{"formula": "IrBe2", "sg": "Cmcm", "xc": "r2SCAN", "unscreened plasma energy of free electrons [eV]": 5.89, "least unscreened plasma energy over polarisations [eV]": 4.57, "lowest plasmon [eV]": 23.18, "sunlight absorbed by an opaque piece [%]": 46, "daylight through a 10 nm film [%]": 28, "width of hyperbolic range [eV]": 0.29}